Q: What does transition-state theory on r2SCAN+rVV10 give for the reaction C8H11O3Si* + H* → C8H12O3Si at a full inhibitor layer of trimethoxy(phenyl)silane (bound by SiPh(OMe)3 + H* → SiC8H11O2* + CH4O; 2.1 per nm²) on a-SiO2 slab with 4.1 surface OH per nm² (1.45 nm² periodic slab model) (remark: this method missed its lab check on layers' densities and losses; one patch of a glass that a learned potential made; the reference surface relaxed to a lower form; the slab has a lower form; with estimated vibrations)?
A: The forward Arrhenius parameter lg(A/s⁻¹) at 250 °C is 12.5 and the log10 of the forward rate coefficient in s⁻¹ at 250 °C is -4.3.

Q: What does transition-state theory on r2SCAN+rVV10 give for the reaction CHO2* → CHO* + O* at a full inhibitor layer of HCOOH (bound by HCOOH → CHO2* + ½ H2; 7.6 per nm²) on clean Ru(0001) (1.57 nm² periodic slab model) (remark: this method missed its lab check on layers' densities and losses; a higher saddle may lie on the way; with estimated vibrations)?
A: The forward Arrhenius parameter lg(A/s⁻¹) at 250 °C is 13.2 and the log10 of the forward rate coefficient in s⁻¹ at 250 °C is -6.8.

Q: What does transition-state theory on r2SCAN+rVV10 give for the reaction CHO2* → CHO* + O* at a full inhibitor layer of HCOOH (bound by HCOOH → CHO2* + ½ H2; 7.2 per nm²) on clean Mo(110) (1.54 nm² periodic slab model) (remark: this method missed its lab check on layers' densities and losses; with estimated vibrations)?
A: The forward Arrhenius parameter lg(A/s⁻¹) at 250 °C is 13.1 and the log10 of the forward rate coefficient in s⁻¹ at 250 °C is -2.9.

Task: estimate the transition-state theory on r2SCAN+rVV10 result for the reaction C4H10N* → C4H9* + HN* at a full inhibitor layer of butylamine (bound by BuNH2 → C4H10N* + ½ H2; 6.1 per nm²) on clean Cu(111) (1.48 nm² periodic slab model) (remark: this method missed its lab check on layers' densities and losses; with estimated vibrations).
Answer: forward Arrhenius parameter lg(A/s⁻¹) at 250 °C 13.4 and log10 of the forward rate coefficient in s⁻¹ at 250 °C -6.3

Task: estimate the transition-state theory on r2SCAN+rVV10 result for the reaction C4H10O3P* + H* → C4H10 + HO3P* at a full inhibitor layer of butylphosphonic acid (bound by BuPO3H2 + OH* → PC4H10O3* + H2O; 3.3 per nm²) on amorphous HfO2 with 6.7 OH per nm² (1.19 nm² cell) (remark: this method missed its lab check on layers' densities and losses; one patch of a glass that a learned potential made; other bonds change too; with estimated vibrations).
Answer: forward Arrhenius parameter lg(A/s⁻¹) at 250 °C 13.8 and log10 of the forward rate coefficient in s⁻¹ at 250 °C -20.1